[MS-B86bl] YNiGe (P63/mmc): volume = 18.3 Å^3/atom
[PET-OMAD-S (machine-learned potential)] cubic perovskite MgCsCl3: volume = 25.4 Å^3/atom